First-principles data

Crystal; Theory; Remark; Static k value
a-Si₀.₆₂Na₀.₃₁Ca₀.₀₇Ox; r2SCAN; a learned potential made the glass; 5.69
amorphous B64Si31Y5 oxide; r2SCAN; a learned potential made the glass; 4.17
a-Ge–Te–Se (34 at.% Ge, 50 at.% Te and 16 at.% Se); r2SCAN; a learned potential made the glass; 19.7
a-Ge–Se–S (8 at.% Ge, 36 at.% Se and 56 at.% S); r2SCAN; a learned potential made the glass; 5.68
a-Al₀.₇₁Ti₀.₁₃Zr₀.₁Si₀.₀₆Ox; r2SCAN; a learned potential made the glass; 10.2
a-Al₀.₆₁Ti₀.₂₃Hf₀.₁₆Ox; r2SCAN; a learned potential made the glass; 14.3
amorphous Sn41Zn36Mg23 oxide; r2SCAN; a learned potential made the glass; 14.0
a-B-Si-Al-O-N (cation ratio B:Si:Al = 51:27:22, N/(N+O) = 0.34); r2SCAN; a learned potential made the glass; 5.74
a-Zn₀.₅₆Ga₀.₂₆Sn₀.₁₈Ox; r2SCAN; a learned potential made the glass; 13.6
amorphous Si67N19H14 at 2.244 g/cm³; r2SCAN; a learned potential made the glass; 13.5
a-Ga–Sb–Te (11 at.% Ga, 25 at.% Sb and 64 at.% Te); r2SCAN; a learned potential made the glass; 32.1
amorphous In72Zn19W9 oxide; r2SCAN; a learned potential made the glass; 16.6
a-Si-Al-O-N (cation ratio Si:Al = 58:42, N/(N+O) = 0.24); r2SCAN; a learned potential made the glass; 6.47
amorphous Si54B38K8 oxide; r2SCAN; a learned potential made the glass; 4.04
a-Hf₀.₄₈Al₀.₂₉Zr₀.₂₃Ox; r2SCAN; a learned potential made the glass; 18.8
a-Si-B-O-N (cation ratio Si:B = 79:21, N/(N+O) = 0.33); r2SCAN; a learned potential made the glass; 4.97
a-SiBaOx (Si:Ba = 89:11); r2SCAN; a learned potential made the glass; 5.22
a-In₀.₃₅Sn₀.₃₅Ge₀.₃Ox; r2SCAN; a learned potential made the glass; 12.6
amorphous Hf40Zr33Ta27 oxide; r2SCAN; a learned potential made the glass; 21.5
a-Ga–Ge–Sb–Te (7 at.% Ga, 22 at.% Ge, 22 at.% Sb and 49 at.% Te); r2SCAN; a learned potential made the glass; 34.1
amorphous Zn50Si30W20 oxide; r2SCAN; a learned potential made the glass; 8.60
a-Si–Sb–Se–S (36 at.% Si, 10 at.% Sb, 40 at.% Se and 14 at.% S); r2SCAN; a learned potential made the glass; 8.25
amorphous In52Ge27Sn13Ga8 oxide; r2SCAN; a learned potential made the glass; 13.5
a-Sn–Ge–Se (10 at.% Sn, 26 at.% Ge and 64 at.% Se); r2SCAN; a learned potential made the glass; 11.0